Calculated properties

According to r2SCAN+rVV10, the reaction SiF4(g) → SiF3* + F* (dissociative adsorption; SiF3 goes to the Ge rest atom and F to the Ge adatom) at an adatom and the nearest rest atom (bare Ge and bare Ge) on clean Ge(111)-(2×2) with adatoms (1.66 nm² surface cell) has a Si-Ge distance at the transition state (a bond that the reaction forms) of 2.39 Å, a F-Ge distance at the transition state (a bond that the reaction forms) of 2.01 Å, a Si-F distance at the transition state (a bond that the reaction breaks) of 1.96 Å and a lower bound on the transition state's imaginary frequency of 78 cm-1.